Computed values

Crystal  Symmetry  Method  Electron Fröhlich coupling constant  Polaron binding energy for electrons [meV]  e⁻ polaron eff. mass [mₑ]  Fröhlich α (holes)  Binding energy E_pol of a hole polaron [meV]  Hole-polaron mass m_pol [mₑ]
hexagonal Ga5O7(OH)  P63mc  DFT (r2SCAN)  1.25  98  0.35  4.41  367  18
monoclinic LuBiO4  C2/c  DFT (r2SCAN)  1.15  58  0.37  3.81  201  8.1